First-principles data

α-GaN, iron–calcium complex (FeGa–CaGa), charge 0, spin 2, about Cs symmetry, nucleus: Ga with 4 N at 1.94 to 1.97 Å, 3.16 Å from the atom with the most spin, mean of 2 alike by PBEsol on HSE06 geometries (remark: the isotropic part lacks core polarization) => Fermi contact term for ⁶⁹Ga 11.9 MHz, Ga-69 dipolar hyperfine constant A_dip (A∥ = A_iso + 2A_dip) 1.39 MHz
beta-Ga2O3 (C2/m), S on O's site next to S on O's site, charge +1, spin 1/2, on the O site with 3 Ga at a mean 1.91 Å and the O site with 3 Ga at a mean 1.91 Å, about Ci symmetry, nucleus: Ga with 5 O at 1.91 to 2.12 Å and 1 S at 2.31 Å, 2.31 Å from the atom with the most spin, mean of 2 alike by DD-PBE0 on HSE06 geometries (remark: this charge is never the stable one; the isotropic part lacks core polarization) => Fermi contact term for ⁶⁹Ga -32.9 MHz, Ga-69 dipolar hyperfine constant A_dip (A∥ = A_iso + 2A_dip) 0.95 MHz